When rhombohedral In2SrAs2 (space group R-3m) is calculated with DFT-LDA, the atomic volume is 27.3 Å³ per atom. We ran r2SCAN-L on FePt3Ni2 (space group P-1) (C2/m order) and found that its net magnetization is 0.92 μB per atom. We ran AM05 on tetragonal Zn4PbS5 (space group I-4m2) (remark: doubtful: it includes the strain energy of another functional's geometry) and found that its E_f is -0.61 eV per atom. We ran B1WC on triclinic Ga3InLa4O12 (space group P-1) and found that its calculated electronic band gap is 4.90 eV. When trigonal In2CuAu3 (space group P3m1) is calculated with PET-OMat-S (machine-learned potential), the elastic modulus C44 is 36.10 GPa and the Poisson's ratio from the Hill-averaged bulk and shear moduli is 0.432. We ran DFT (r2SCAN) on Y2Cu2In (space group P4/mbm) (remark: doubtful: it includes the strain energy of another functional's geometry) and found that its E_f is -0.45 eV per atom. When tetragonal Ni2Pd2CoFe5 (space group P4/mmm) is calculated with DFT (PBEsol), the lattice parameter along the a axis is 2.596 Å, the cell parameter along the c axis is 17.48 Å, the calculated density is 9.417 g cm⁻³, the mean NN distance is 2.502 Å, the shortest Fe nearest-neighbour distance is 2.436 Å and the longest Fe bond length in the first coordination shell is 2.647 Å. We ran hybrid DFT (HSE06) on trigonal Hg3Mn3S4Te2 (space group P3m1) (lattice parameters set to Zn3Hg3S4Te2 values) and found that its calculated electronic band gap is 0.00 eV. When hexagonal Te2Se (space group P63mc) (+3% [0001] uniaxial strain) is calculated with TASK (remark: doubtful), the hole conductivity effective mass (directional harmonic mean) is 0.541 m₀. We ran WC on cubic Co6Hf2B (space group Fm-3m) and found that its calculated electronic band gap is 0.00 eV. When tetragonal Pt4Co (space group I4/mmm) (NM calculation) is calculated with DFT (PBEsol), the DOS within ~0.4 eV of E_F is 1.730 states/eV per atom. We ran PBEsol+DMFT on orthorhombic CuSrO2 (applied [001]–[100] shear of +3.38%) and found that its largest persistent d-electron local moment in the paramagnet is 0.797 Bohr magnetons and its largest equal-time local magnetic moment of any d shell is 0.923 Bohr magnetons. We ran DFT (PBEsol) on trigonal Hf3B2N (space group P-3m1) (+2.4% [0001] uniaxial strain) and found that its DOS within ~0.2 eV of E_F is 0.298 states/eV per atom, its strain-induced change in total energy is 6.637 meV atom⁻¹ and its applied uniaxial stress (σ > 0 for tension) is 6.642 GPa. When rhombohedral Al3In5P4Sb4 (space group R3m) (-0.8% (0001) biaxial strain) is calculated with PET-OMat-S+D3(BJ) (machine-learned potential), the strain-induced change in total energy is 1.144 meV atom⁻¹ and the ⟨σ_∥⟩ (tension positive) is -0.832 GPa. When C18H12Br4 (space group P-1) is calculated with LC-ωPBE, the calculated minimum direct energy gap is 6.521 eV. When cubic GaIrTiBe (space group F-43m) is calculated with DFT-LDA, the hole conductivity effective mass (directional harmonic mean) is 0.547 m₀.